Calculations on CdLi2Te2 [P21/m, no. 11] with r2SCAN (remark: doubtful) yield a harmonic average of the effective mass of holes over crystal directions of 0.492 m_0. With HSE06+D3, we obtain for CF4 phase II (pressurized to 1 GPa) (remark: doubtful) a harmonic average of the effective mass of holes over crystal directions of 7.783 m_0. Calculations on α-MoNiO4 [C2/m, no. 12] (biaxial ε∥ = +1.6%, (100) plane) with HSE06 (remark: doubtful) yield a harmonic average of the effective mass of holes over crystal directions of 1.825 m_0. Experimentally, PbS (Fm-3m) has a hole mass of 0.1 m_e. With vdW-DF-C09, we obtain for PbS [Cmcm, no. 63] a harmonic average of the effective mass of holes over crystal directions of 0.197 m_0. Calculations on AgCN [R3m, no. 160] (+1% biaxial strain in (11-20), no Poisson relaxation) with LDA (remark: doubtful: it relaxed to a cell whose proportions differ from the given one's by over 8%) yield a harmonic average of the effective mass of holes over crystal directions of 1.209 m_0, a strain energy of 2.426 meV atom⁻¹ and a direction-averaged in-plane stress σip (positive for tension) of 2.829 GPa. With r2SCAN, we obtain for NaBiTi2O6 [R3] (+1.2% biaxial strain in the (0001) plane) (remark: doubtful) a harmonic average of the effective mass of holes over crystal directions of 2.490 m_0. With HSE06, we obtain for TiIn2Br2I4 [C2/m, no. 12] (with the lattice vectors of In2ZrBr2I4) (remark: doubtful) a harmonic average of the effective mass of holes over crystal directions of 0.835 m_0. With LDA, we obtain for BiAlRbH [P3m1, no. 156] a harmonic average of the effective mass of holes over crystal directions of 0.116 m_0. Calculations on HfBa2Se4 [P21/m, no. 11] (+2.25% [100]/[010] shear strain) with r2SCAN (remark: doubtful) yield a harmonic average of the effective mass of holes over crystal directions of 1.399 m_0. With r2SCAN+D3(BJ), we obtain for C30H36Br2N2O4 [P-1] (at 1 GPa) (remark: doubtful) a harmonic average of the effective mass of holes over crystal directions of 2.110 m_0. With AM05, we obtain for AlZn3ScO6 [R3m, no. 160] a harmonic average of the effective mass of holes over crystal directions of 1.085 m_0. Calculations on In3Ga2PAs4 [Cm] with SCAN+rVV10 yield a harmonic average of the effective mass of holes over crystal directions of 0.064 m_0.